r2SCAN gives substitutional boron on the carbon site (BC) (site 6 of 8) in Si₃C₄ (Imm2, No. 44) (12.5% B-doped) a lattice constant a of 2.926 Å, a lattice constant b of 3.056 Å, a lattice constant c of 31.59 Å, a mean distance from the doped site to its 4 nearest neighbours of 1.940 Å and a change in volume per atom of 2.894 %.
r2SCAN predicts that Se substituting for Ag in Ag2ZnSnS4 (I-42m) (1 in 10) (remark: doubtful: the moment doesn't fit the electron count, so bands are partly filled on this k-mesh) has a net spin moment of the cell of 0.750 μB and a largest spin moment on one atom of 0.135 μB.
PBEsol gives a (001)-oriented surface of GdS₂ (gadolinium sulfide) (P2₁/c, No. 14) (film thickness 7.8 Å) an ionization potential of 5.9 eV.
PBEsol predicts that a (001)-oriented surface of intermetallic MgV₅Ru₆ (Immm, No. 71) (film thickness 18.9 Å) has a surface energy of 2.9 J/m².
PBEsol gives substitutional hafnium on the titanium site (HfTi) in intermetallic Ti₂AlSn (P4/mmm, No. 123) (1 out of 16) a density of states within about 0.4 eV of the Fermi level of 0.761 states/eV per atom.
r²SCAN+D3(BJ)+SOC gives substitutional arsenic on the tellurium site (AsTe) (next to 2 Cd and 2 Hg) in Cd₅Hg₃Se₆Te₂ (P1, No. 1) (1 out of 4) (remark: doubtful: it includes the strain energy of another functional's geometry) a substitution energy of 1.2 eV.
rMS-RPBEl gives a sheet of In7GaSe8 (R3m) (1 layer) (remark: doubtful) an electron affinity of 4.1 eV.
r2SCAN gives substitutional silicon on the oxygen site (SiO) (4-fold site) in post-perovskite MgGeO₃ (1 out of 30) a substitution energy of 8.9 eV.